At the GGA-PBE level, cubic titania (#225) (at 6 GPa) (remark: doubtful) shows a lowest zone-center optical phonon frequency (negative if imaginary) of 40.34 cm-1.
At the PET-OMat-S (machine-learned potential) level, TiAl2 (#225) shows a lowest zone-center optical phonon frequency (negative if imaginary) of 238.7 cm-1.
According to PET-OMat-S (machine-learned potential), Tl2V3Ti3C2 (#115) has a lowest zone-center optical phonon frequency (negative if imaginary) of 86.15 cm-1.
According to PET-OMAD-S (machine-learned potential), HfSnN2 (#46) has a lowest zone-center optical phonon frequency (negative if imaginary) of 60.93 cm-1.